Simulation summary

According to LDA on r2SCAN+rVV10 geometries, a substrate-free film of 6 cation layers cut parallel to (0001) from a wurtzite-type GaN crystal (P63mc) (2×2 slab, positive and negative faces covered with OH⁻ and H⁺, respectively, at 2 per 35 Å² each) (remark: not checked against measurements; unsure, as the film's gap is nearly or fully closed in r2SCAN+rVV10; sensitive to the arrangement of H) has a vacuum level at the polarization's positive face minus that at its negative face of -2.62 eV.
At the r2SCAN+rVV10 level, a freestanding (011)-oriented Hf₀.₅Zr₀.₅O₂ thin film 8 cation layers thick, cut from the ferroelectric orthorhombic Pca2_1 phase (polar axis along [001], Hf and Zr ordered in alternate layers, 1×2 supercell, OH⁻ and H⁺ adsorbed on the positive and negative faces respectively, 3 of each per 75 Å²) (remark: not checked against measurements; it may have no barrier to the lower form; sensitive to the arrangement of H; only metastable) shows a vacuum level at the polarization's positive face minus that at its negative face of -0.19 eV.